First-principles data

DFT (r2SCAN) predicts that Au₄CeSi₂ [Cmmm, No. 65] has a magnetisation μ<sub>0M</sub> of 0.092 T and a spin polarisation at the Fermi level of 9 %.